First-principles data

SOGGA11 run on Ga2Sc3InN6 (P1) (remark: doubtful: it includes the strain energy of another functional's geometry) finished: mixing energy relative to GaIn2N3 and GaSc2N3 in the Imm2 structure = -4.360 meV/atom